{"formula": "Ti4WSiB2", "sg": "I4/mcm", "xc": "r²SCAN", "bulk modulus [GPa]": 183}